Calculated properties

At the r2SCAN level, Ta2O5 [Pmmn] (ε_biax = +0.8% in the (100) plane) shows a lattice constant a of 3.813 Å, a lattice constant b of 13.11 Å, a lattice constant c of 3.907 Å, a density of 7.515 g/cm³, a mean distance to the nearest neighbour of 1.895 Å and a shortest distance from O to its first shell of neighbours of 1.847 Å. As measured, unstrained Ta2O5 (rhombic) has a density of 8.2 g/cm³. At the HSE06 level, Cu2Ag5 [C2/m] shows a calculated band gap of 0.00 eV. At the LDA level, Nb5Mo [P4/mmm] shows a calculated band gap of 0.00 eV. According to r²SCAN+SOC, Hf3AgCu2 [P4/mmm] has a formation energy of -0.01 eV/atom. At the r2SCAN level, Rb2HgF5 [P4/mmm] (same cell size and shape as Cs2HgF5) shows a lowest optical phonon at the zone centre (negative if imaginary) of -38.99 cm⁻¹. At the PBEsol0 level, ordered In0.2Ga0.8P0.2As0.8 [Cm] shows a volume of 22.7 Å³/atom. According to HSEsol, TiVWCo [Imm2] has a volume of 13.2 Å³/atom. According to r2SCAN, ordered Na2LiP0.5Sb0.5 [Amm2] has a lowest optical phonon at the zone centre (negative if imaginary) of 74.14 cm⁻¹.